1. Hf1 Mg1 N2 (#43): DFT-PBEsol (remark: doubtful: it relaxed to a cell whose proportions differ from the given one's by over 8%) volume 13.9 Å³/atom